Calculated properties

When the initial uptake of MoCl5 with no inhibitor on TiN(111), with a full layer of NH in the places of the next N versus amorphous SiO2 with 4.1 OH per nm² (precursor at 10 Pa) is calculated with transition-state theory on r2SCAN+rVV10 (no better than guessing on published processes) (remark: this method missed its lab check on sticking probabilities; first steps on ideal surfaces, not a film's selectivity; one patch of a glass that a learned potential made; the slab has a lower form; this approach missed its lab check on selectivity; uptake on NH-covered TiN may be too high; uptake on SiO2 may be too low), the log10 of the uptake rate on NH-covered TiN over that on SiO2 (250 °C) is 1, the log10 of the uptake rate on NH-covered TiN over that on SiO2 (400 °C) is 1.8 and the log10 of the uptake rate on NH-covered TiN over that on SiO2 (550 °C) is 2.2.